DFT results

Crystal & System & Theory & Remark & Result \\
\hline
amorphous oxide of Ga and Zn in the atomic ratio 1:1 & O atom (neighbours Zn at 1.93 Å (which has 4 O), Ga at 1.95 Å (4 O), Zn at 2.07 Å (4 O), Zn at 2.16 Å (4 O)), defect-free, quenched sample 8, 1 eV broadening, energy scale calibrated to ZnO's measured peak & r2SCAN with a full core hole & such values missed their lab check; a learned potential made the glass & onset of the O K-edge absorption (where the cross-section reaches 0.25 Mb) 532.36 eV; centroid of the O K-edge absorption (over 528 to 548 eV) 538.20 eV; peak energy of the O K-edge absorption (the only peak) 534.8 eV \\
a-In–Ga–Zn–O with cation ratio In:Ga:Zn = 1:3:6 & O atom (neighbours Zn at 1.90 Å (which has 4 O), Zn at 1.92 Å (4 O), Zn at 1.96 Å (4 O), Zn at 2.34 Å (4 O); 2.35 Å from the defect) at an O vacancy (charge 0; the missing O was bonded to 1 Ga and 3 Zn; nearest metals Zn at 1.5 Å, Ga at 1.6 Å, Zn at 2.0 Å, Zn at 2.7 Å and Zn at 3.5 Å), 1 eV broadening, energy scale calibrated to ZnO's measured peak & LAK with a full core hole on r2SCAN geometries & such values missed their lab check; a learned potential made the glass & onset of the O K-edge absorption (where the cross-section reaches 0.25 Mb) 531.37 eV; centroid of the O K-edge absorption (over 528 to 548 eV) 538.50 eV; peak energy of the O K-edge absorption (1st of 4 peaks) 533.2 eV; peak energy of the O K-edge absorption (2nd of 4 peaks) 536.8 eV; peak energy of the O K-edge absorption (3rd of 4 peaks) 542.8 eV; peak energy of the O K-edge absorption (4th of 4 peaks) 545.0 eV \\
amorphous oxide of Ga and Zn in the atomic ratio 1:5 & O atom (neighbours Zn at 1.93 Å (which has 4 O), Zn at 1.98 Å (4 O), Zn at 1.99 Å (3 O), Zn at 2.23 Å (4 O); 3.94 Å from the defect) at an O vacancy (charge +2; the missing O was bonded to 4 Zn; nearest metals Zn at 2.0 Å, Zn at 2.2 Å, Zn at 2.6 Å, Zn at 2.9 Å and Zn at 3.3 Å), 1 eV broadening, energy scale calibrated to ZnO's measured peak & r2SCAN with a full core hole & such values missed their lab check; a learned potential made the glass & onset of the O K-edge absorption (where the cross-section reaches 0.25 Mb) 531.77 eV; centroid of the O K-edge absorption (over 528 to 548 eV) 538.76 eV; peak energy of the O K-edge absorption (1st of 5 peaks) 533.1 eV; peak energy of the O K-edge absorption (2nd of 5 peaks) 535.9 eV; peak energy of the O K-edge absorption (3rd of 5 peaks) 538.5 eV; peak energy of the O K-edge absorption (4th of 5 peaks) 541.4 eV \\
a-In–Ga–Zn–O with cation ratio In:Ga:Zn = 2:1:3 & O atom (neighbours Ga at 1.87 Å (which has 4 O), In at 2.22 Å (5 O), In at 2.22 Å (5 O), In at 2.23 Å (6 O)), defect-free, quenched sample 3, 1 eV broadening, energy scale calibrated to ZnO's measured peak & LAK with a full core hole on r2SCAN geometries & such values missed their lab check; a learned potential made the glass & onset of the O K-edge absorption (where the cross-section reaches 0.25 Mb) 531.69 eV; centroid of the O K-edge absorption (over 528 to 548 eV) 538.46 eV; peak energy of the O K-edge absorption (1st of 4 peaks) 533.9 eV; peak energy of the O K-edge absorption (2nd of 4 peaks) 536.3 eV; peak energy of the O K-edge absorption (3rd of 4 peaks) 539.3 eV; peak energy of the O K-edge absorption (4th of 4 peaks) 544.5 eV \\